At the GGA-PBEsol level, a Ge substitutional on Ir in IrSn in #164 (site fraction 1/18) shows a density of states within about 0.4 eV of the Fermi level of 0.470 states/eV per atom.
At the r²SCAN level, Ba4CoTaO8 in #65 shows a largest spin moment on one atom of 3.023 μB.
According to rMS-RPBEl, FeAg3F7 in #65 (remark: not the ground state) has a density of states within about 0.4 eV of the Fermi level of 0.357 states/eV per atom, a spin polarisation near the Fermi level of 51.44 % and a largest spin moment on one atom of 4.215 μB.
At the HSE level, a Pb substitutional on Mg in MgSc2Ni in #123 (site fraction 1/8) shows a density of states within about 0.4 eV of the Fermi level of 0.516 states/eV per atom.
At the HSE level, the (100) surface of Zr2TaGe2 in #127 (10.4 Å thick) shows a density of states within about 0.2 eV of the Fermi level of 0.566 states/eV per atom.
According to r²SCAN, a neutral vacancy on the Au sublattice (next to 12 Au, 1 Cu and 1 Sr) in SrAu11Cu in #2 (calculated in a cell of 26 atoms) has a mean outward shift of the defect site's first shell of neighbours of -0.037 Å and a largest shift of a host atom of 0.202 Å.
According to HSE, a (110) slab of Fe5CoNi4 (film thickness ca. 8 Å, Miller indices {310} in the underlying tetragonal lattice, Pt substitution at the outermost Fe positions) has a net moment of 1.82 μB/atom.
According to GGA-PBEsol, the (100) surface of ZrPd2Cu in #139 (7.9 Å thick) has a theoretical band gap of 0.00 eV.
At the GGA-PBEsol level, MnNiF6 in #148 shows a bulk modulus of 37 GPa.
According to PET-OMat-S (machine-learned potential), Sr4Mg4GaSn3 in #6 has a shear modulus (Hill average) of 22.23 GPa, a Young's modulus (Hill average) of 54.66 GPa, a highest zone-centre vibration of the computed cell of 215.8 cm⁻¹, an energy of mixing from SrMgSn and SrMgGa in the Pnma structure of 6.504 meV/atom, a Poisson's ratio (Hill average) of 0.230 and a longitudinal speed of sound in a polycrystal of 3.929 km/s.
According to r²SCAN, cubic MgO2 has an energy of formation of -1.94 eV/atom. Experimentally, it has a formation enthalpy of -148.9 kcal/mol (298 K).
At the PET-MAD-S 1.6 (machine-learned potential) level, BaAlSiF in P4/nmm shows a volume of 21.8 Å³/atom.
According to r²SCAN, WAl in #129 has a density of states within about 0.2 eV of the Fermi level of 0.412 states/eV per atom and a mean Fermi velocity of 4.772 10⁵ m/s.
According to r²SCAN, Cl substituting for S (site 2 of 2) in Y4AgSeS2 in P2/m (1 in 8) has a substitution energy of 1.72 eV.
According to DSH, Mg2InSbN4 in #31 has a theoretical widest gap near the Fermi level of 2.711 eV and a theoretical gap between filled and empty levels of 2.711 eV.
According to PBEsol+DMFT, a Ga substitutional on Ni (site 1 of 2) in alpha-NiMoO4 in #12 (site fraction 1/4) has a largest lasting moment of a d shell in the paramagnet of 1.841 μB and a largest instantaneous moment of a d shell of 1.897 μB.